Calculated properties

Compound & System & Theory & Remark & Result \\
\hline
gas-phase dipolar dissociation e⁻ + Si$_2$H$_3$ → SiH$_2$⁻ + SiH⁺ + e⁻ & parent molecule: disilenyl radical & r2SCAN-D4//ωB97X-D3(BJ) & not checked against measurements & thermochemical threshold energy at 0 K 9.62 eV \\
strontium-doped ZrO$_2$ in the polar Pca2_1 phase, Sr on 6.25% of cation sites with compensating V_O on 3.12% of O sites & σ = 0, Zr$_{30}$Sr$_2$O$_{62}$ SQS (one configuration), homogeneous P reversal through Pbcm, O anions traversing the metal planes & HSE06 on r2SCAN+rVV10 geometries & not checked against measurements & switching barrier 142.9 meV per formula unit \\